Simulation summary

Crystal & Space group & Functional & Result \\
\hline
triclinic CuU₃O₁₀ & P-1 & r2SCAN meta-GGA & effective hole mass along a direction 8° from the a axis 2.7 m_e; effective mass of holes at 11° to the ac-plane normal 9.0 m_e \\
tetragonal CaPt₂Ga₂ & P4/nmm & r2SCAN meta-GGA & absorption cross section per unit volume of a small sphere in water from 400 to 700 nm 26 μm²/μm³; absorption cross section per unit volume of a small sphere in water from 700 to 1350 nm 4.3 μm²/μm³ \\
monoclinic Rb₃Al₂P₃ & P2₁/m & r²SCAN+rVV10 & electron density-of-states effective mass 0.70 m_e; conduction-band effective DOS at 300 K 1.5e+19 cm⁻³; E_CB2 − E_CB1 0.32 eV; effective mass of a hole (m*h) 1.6 m_e; mh* (DOS) 2.9 m_e; hole effective density of states (Nv) at 300 K 1.2e+20 cm⁻³ \\
trigonal BaGaIrO₆ & P312 & r2SCAN meta-GGA & paramagnetic Curie–Weiss temperature -111 K \\
triclinic dimethylammonium copper trichloride (C₂H₈Cl₃CuN) & P-1 & r²SCAN+rVV10 & volume magnetization μ0M 0.034 T \\
tetragonal NbPd₂Al₃ & P4/mmm & r2SCAN meta-GGA & cell volume per atom 15.0 Å³ per atom \\
triclinic VAg₂Au₈ & P-1 & r2SCAN meta-GGA & formation enthalpy -0.06 eV per atom \\
orthorhombic barium metatantalate (BaTa₂O₆) & Pmma & r2SCAN meta-GGA & magnitude of e²qQ/h at the Ta site 1341 MHz; max. NQR freq. (Ta) 283 MHz \\
orthorhombic NbNiPd₆ & Fmmm & r2SCAN meta-GGA & formation enthalpy -0.23 eV per atom \\
rhombohedral CaHfZn₁₇ & R3m & r2SCAN meta-GGA & Fermi-level DOS including spin-orbit effects 0.23 per eV per atom; cohesive energy per atom with spin-orbit coupling (SOC) 1.91 eV per atom \\
triclinic Sn₂Te₃ & P-1 & r²SCAN+rVV10 & bulk modulus (K) 16.3 GPa \\
rhombohedral SrIn₂SnCl₆ & R3 & r²SCAN+rVV10 shifted to the HSE06 gap & threshold energy for direct absorption of 1 per micrometer 3.45 eV; theoretical absorption threshold measured from the band-gap energy 0.01 eV; threshold energy for direct absorption of 10 per micrometer 3.76 eV; direct optical absorption coefficient α at λ = 589 nm 0.00 per μm; ideal solar conversion efficiency of a 0.5 micron thick PV cell without phonon-assisted absorption 1.4 % \\
tetragonal ordered TiIrCuGa₀.₅Al₀.₅ & P-4m2 & r2SCAN meta-GGA & second-order elastic constant C11 300 GPa; second-order elastic constant C12 104 GPa; second-order elastic constant C13 182 GPa; second-order elastic constant C33 221 GPa; second-order elastic constant C44 98.7 GPa; second-order elastic constant C66 21.9 GPa \\
AgNiF4 & P21/c & r²SCAN+U & effective mass mn* for electrons 5° away from the a axis 2.2 m_e; electron effective mass me* along the b direction 5.3 m_e; me* (5° from c*) 10 m_e \\
orthorhombic CrAl₆ & Cmcm & r2SCAN meta-GGA & bulk modulus B0 92 GPa \\
triclinic Ba₂PuPoO₆ & P-1 & r²SCAN+U & cell volume per atom 16.9 Å³ per atom \\